According to HSE06 (relaxed in HSE06) + transition-state theory with r2SCAN prefactors, H_i defect in amorphous In-Ga-Zn oxide, cation ratio In:Ga:Zn = 5:1:6 (N = 162 atoms, sample 7) (remark: a learned potential made the glass; the activation energy is too high, to judge by measurements) has a log10 of the defect's diffusivity in cm²/s (charge +1, at 100 °C) of -16.4, a log10 of the defect's diffusivity in cm²/s (charge +1, at 200 °C) of -13.3, a log10 of the defect's diffusivity in cm²/s (charge +1, at 300 °C) of -11.2 and a log10 of the defect's diffusivity in cm²/s (charge +1, at 400 °C) of -9.8.
According to HSE06 + transition-state theory with r2SCAN prefactors, O-site vacancy in amorphous quaternary In–Ga–Zn–O, In:Ga:Zn = 3:2:1 (N = 174 atoms, sample 5) (remark: a learned potential made the glass; not checked against measurements) has a log10 of the defect's diffusivity in cm²/s (at 100 °C, Fermi level at the conduction band minimum, with trapping at charge 0) of -19.0, a log10 of the defect's diffusivity in cm²/s (at 200 °C, Fermi level at the conduction band minimum, with trapping at charge 0) of -15.2, a log10 of the defect's diffusivity in cm²/s (at 300 °C, Fermi level at the conduction band minimum, with trapping at charge 0) of -12.7 and a log10 of the defect's diffusivity in cm²/s (at 400 °C, Fermi level at the conduction band minimum, with trapping at charge 0) of -11.0.